Simulation summary

formula; symmetry; theory; mean distance between the selenium site and the 3 closest atoms [Å]
monoclinic NbSn₂PtSe₈; P2/m; r²SCAN+D3(BJ); 2.643
monoclinic Sr₂MnZnO₂Se₂; Cm; DFT (r2SCAN); 2.528